{"formula": "IBr", "sg": "Cmcm", "xc": "HSE", "calculated E_gap [eV]": 2.28}